DFT results

PdGa$_{2}$Al (Cmcm, No. 63) | r²SCAN | formation enthalpy: -0.4 eV/atom